Computed values

According to LDA, CePt [Cmcm] has a density of states within about 0.2 eV of the Fermi level of 3.080 states/eV per atom, a mean Fermi velocity of 1.267 10⁵ m/s, a spin polarisation near the Fermi level of 42.65 % and a largest spin moment on one atom of 0.329 μB.